DFT results

transition-state theory on HSE06-D3(BJ)//r2SCAN+rVV10 gives (cyclopentadienyl)tris(dimethylamido)hafnium adsorbed on a full inhibitor layer of 2,2,6,6-tetramethyl-3,5-heptanedione (enol) (bound by Hthd + OH* → C11H19O2* + H2O; 1.4 per nm²), less one molecule per cell, on a-SiO2 slab with 4.1 surface OH per nm² (A = 1.45 nm² per cell) (remark: not checked against measurements; one patch of a glass that a learned potential made; the slab has a lower form; with estimated vibrations) an Arrhenius activation energy of molecular desorption at 250 °C of 1.01 eV, a log10 of the molecular desorption rate constant in s⁻¹ at 150 °C of 7.1, a log10 of the molecular desorption rate constant in s⁻¹ at 250 °C of 9.4 and a log10 of the molecular desorption rate constant in s⁻¹ at 350 °C of 10.9.